First-principles data

When Hg2Pb2SnSe5 (I4/mmm, tetragonal) (at p = 4 GPa) is calculated with r2SCAN, the average volume per atom is 25.1 A^3/atom.
When Ag3Al5 (Pmmm, orthorhombic) is calculated with PBEsol, the average volume per atom is 16.4 A^3/atom.